r2SCAN meta-GGA run on LaAgIn6 (No. 65) finished: states at the Fermi level per eV per atom of its element (La 5d) = 0.79, states at the Fermi level per eV per atom of its element (La 4f) = 0.13, states at the Fermi level per eV per atom of its element (Ag 4d) = 0.045, states at the Fermi level per eV per atom of its element (In 5s) = 0.087, states at the Fermi level per eV per atom of its element (In 5p) = 0.34
r2SCAN meta-GGA run on TaMo7 (No. 65) finished: states at the Fermi level per eV per atom of its element (Ta 5d) = 0.28, states at the Fermi level per eV per atom of its element (Mo 4d) = 0.43
r2SCAN meta-GGA run on Pt2InBi2 (No. 11) finished: states at the Fermi level per eV per atom of its element (Pt 5d) = 0.21, states at the Fermi level per eV per atom of its element (In 5s) = 0.092, states at the Fermi level per eV per atom of its element (In 5p) = 0.26, states at the Fermi level per eV per atom of its element (Bi 6s) = 0.029, states at the Fermi level per eV per atom of its element (Bi 6p) = 0.44
r2SCAN meta-GGA run on NbCoNi2 (No. 123) finished: states at the Fermi level per eV per atom of its element (Nb 4d) = 0.25, states at the Fermi level per eV per atom of its element (Co 3d) = 0.10, states at the Fermi level per eV per atom of its element (Ni 3d) = 0.084
r2SCAN meta-GGA run on Ba4Ir (No. 43) finished: states at the Fermi level per eV per atom of its element (Ba 5d) = 0.50, states at the Fermi level per eV per atom of its element (Ir 5d) = 0.10
r2SCAN meta-GGA run on Ba3AlSb2O9 (No. 164) finished: states at the Fermi level per eV per atom of its element (Ba 5d) = 0.001, states at the Fermi level per eV per atom of its element (Al 3p) = 0.021, states at the Fermi level per eV per atom of its element (Sb 5s) = 0.17, states at the Fermi level per eV per atom of its element (Sb 5p) = 0.026, states at the Fermi level per eV per atom of its element (O 2p) = 0.041
r2SCAN meta-GGA run on Zr6AgZn5 (No. 71) finished: states at the Fermi level per eV per atom of its element (Zr 4d) = 0.88, states at the Fermi level per eV per atom of its element (Ag 4d) = 0.14, states at the Fermi level per eV per atom of its element (Zn 3d) = 0.008
r2SCAN meta-GGA run on SrGa3Sn (No. 44) finished: states at the Fermi level per eV per atom of its element (Sr 4d) = 0.15, states at the Fermi level per eV per atom of its element (Ga 4s) = 0.072, states at the Fermi level per eV per atom of its element (Ga 4p) = 0.19, states at the Fermi level per eV per atom of its element (Sn 5s) = 0.028, states at the Fermi level per eV per atom of its element (Sn 5p) = 0.16
r2SCAN meta-GGA run on Ag2CuSn (No. 216) finished: states at the Fermi level per eV per atom of its element (Ag 4d) = 0.042, states at the Fermi level per eV per atom of its element (Cu 3d) = 0.068, states at the Fermi level per eV per atom of its element (Sn 5s) = 0.075, states at the Fermi level per eV per atom of its element (Sn 5p) = 0.43
r2SCAN meta-GGA run on SrLa4Pt4 (No. 87) finished: states at the Fermi level per eV per atom of its element (Sr 4d) = 0.48, states at the Fermi level per eV per atom of its element (La 5d) = 0.75, states at the Fermi level per eV per atom of its element (La 4f) = 0.097, states at the Fermi level per eV per atom of its element (Pt 5d) = 0.064
r2SCAN meta-GGA run on Zr4V2In3C3 (C2/c) finished: states at the Fermi level per eV per atom of its element (Zr 4d) = 0.48, states at the Fermi level per eV per atom of its element (V 3d) = 1.16, states at the Fermi level per eV per atom of its element (In 5s) = 0.017, states at the Fermi level per eV per atom of its element (In 5p) = 0.13, states at the Fermi level per eV per atom of its element (C 2p) = 0.042
r2SCAN meta-GGA run on YAu7Zn5 (No. 44) finished: states at the Fermi level per eV per atom of its element (Y 4d) = 0.82, states at the Fermi level per eV per atom of its element (Au 5d) = 0.068, states at the Fermi level per eV per atom of its element (Zn 3d) = 0.007